First-principles data

1T-platinum disulfide; hybrid DFT (HSE06); computed band gap E_g 1.22 eV [experiment: band gap = 0.95 eV]
CaO8PbW2 (I-4); DFT (r2SCAN); computed band gap E_g 3.77 eV
CuSZr3 (Cmcm); hybrid DFT (HSE06); computed band gap E_g 0.00 eV
C8Hf9O2 (R-3m); r2SCAN+rVV10; computed band gap E_g 0.00 eV